{"formula": "TlPbBr3", "sg": "Pm-3m", "xc": "PET-OMAD-S (machine-learned potential)", "ΔEf [eV atom⁻¹]": -0.8}
{"formula": "TiIrCuIn intermetallic", "sg": "#216", "case": "in the unit cell of ZrIrCuIn", "xc": "WC", "DOS near EF (about ±0.2 eV) [states/eV per atom]": 0.894, "Fermi-surface average of vF [10⁵ m/s]": 2.784}
{"formula": "Li6PO5I", "sg": "#216", "xc": "DFT (PBEsol)", "electron effective mass m* [m₀]": 0.51}
{"formula": "tantalum tin oxide Ta2SnO6", "sg": "#12", "case": "-2.4% biaxial strain parallel to (001)", "xc": "DFT (r2SCAN)", "unit cell dimension a [Å]": 9.776, "unit-cell parameter b [Å]": 3.760, "unit-cell edge length c [Å]": 7.557, "calculated density [g/cm3]": 7.503, "⟨dNN⟩ [Å]": 1.941, "minimum distance from Sn to its nearest neighbors [Å]": 2.481}
{"formula": "potassium oxide K2O", "case": "sheet, in the unit cell of Tl2O", "xc": "r²SCAN+rVV10", "work function Φ [eV]": 1.9}
{"formula": "InAlN2", "sg": "Pca21", "case": "on the lattice of GaAlN2", "xc": "DFT (r2SCAN)", "calculated direct gap Eg,dir [eV]": 2.717, "experimental value": "Al0.5In0.5N (alloy, wurtzite, P63mc): optical gap 2.56 eV (film, sputtered on sapphire, degenerate n-type 10^20-10^21 cm-3, Burstein-Moss shifted)"}
{"formula": "rubidium cesium rhodium fluoride Rb2CsRhF6", "sg": "#225", "xc": "M08-SO", "calculated bandgap [eV]": 7.9}
{"formula": "nickel aluminum selenide Ni5AlSe2", "sg": "#139", "case": "+0.75% biaxial strain parallel to (001)", "xc": "r²SCAN+rVV10", "DOS near EF (about ±0.2 eV) [states/eV per atom]": 0.542, "elastic strain energy [meV/atom]": 0.762, "average in-plane stress (tensile positive) [GPa]": 1.193}
{"formula": "Nb2Fe3Al", "sg": "P4/mmm", "xc": "DFT (PBEsol)", "V/N [Å3/atom]": 13}
{"formula": "TiRuCo2Si5", "sg": "P3m1", "xc": "PET-OMat-S (machine-learned potential)", "V/N [Å3/atom]": 14}
{"formula": "NaCN", "sg": "#160", "xc": "PET-OMat-S (machine-learned potential)", "V/N [Å3/atom]": 17}
{"formula": "Cu2CdGeSe2Te2", "sg": "#5", "case": "-1.6% biaxial strain parallel to (010)", "xc": "MACE-MPA-0 (machine-learned potential)", "elastic strain energy [meV/atom]": 2.036, "average in-plane stress (tensile positive) [GPa]": -0.767}
{"formula": "magnesium aluminum vanadium oxide Mg2AlVO6", "sg": "#146", "xc": "DFT (r2SCAN)", "V/N [Å3/atom]": 10}
{"formula": "AgIn5 intermetallic", "sg": "#140", "xc": "DFT (r2SCAN)", "V/N [Å3/atom]": 25}
{"formula": "lanthanum thallium sulfide LaTlS2", "sg": "#166", "xc": "DFT (r2SCAN)", "C13 [GPa]": 29.38, "C33 [GPa]": 61.88, "C44 [GPa]": 22.94, "Poisson's ratio (Voigt–Reuss–Hill average)": 0.280, "longitudinal sound speed in the polycrystalline material [km s⁻¹]": 3.586, "aggregate shear-wave velocity VS [km s⁻¹]": 1.982}
{"formula": "vanadium palladium sulfide VPdS2", "sg": "#187", "xc": "DFT (PBEsol)", "V/N [Å3/atom]": 15}